DFT results

Q: What does r2SCAN meta-GGA give for Ga2Fe2Si [C2/m, No. 12] (remark: doubtful: the cells may be in different spin or electronic states, so their differences needn't come from the stated change)?
A: The maximum zone-centre vibrational frequency of the computational cell is 402.5 1/cm.

Q: What does r2SCAN meta-GGA give for Cs2BrIF2 [I4mm, No. 107]?
A: The maximum zone-centre vibrational frequency of the computational cell is 263.4 1/cm.

Task: estimate the r2SCAN meta-GGA result for Sn2SrTeS2 [C2, No. 5].
Answer: maximum zone-centre vibrational frequency of the computational cell 212.7 1/cm

Q: What does r2SCAN meta-GGA give for KCs3H4 [Cmmm, No. 65]?
A: The maximum zone-centre vibrational frequency of the computational cell is 762.2 1/cm.